DFT results

Task: estimate the DFT-PBEsol result for SnSi3O8 (P3) (remark: doubtful).
Answer: directionally averaged hole effective mass (harmonic mean) 2.374 mₑ

Q: What does AM05 give for Hf2Nb5 (R-3m)?
A: The density of states within about 0.2 eV of the Fermi energy is 1.528 states/eV per atom.

Task: estimate the hybrid DFT (HSE06) result for the Ta-W-Ti compound TaW₂Ti (C2/m).
Answer: density of states within about 0.2 eV of the Fermi energy 0.807 states/eV per atom and average vF 5.463 10⁵ m/s

Task: estimate the DFT (r2SCAN) result for calcium indium bismuth antimonide (CaIn₄BiSb) (Cm) (remark: doubtful: it relaxed to a cell whose proportions differ from the given one's by over 8%).
Answer: volume per atom 28.0 A^3/atom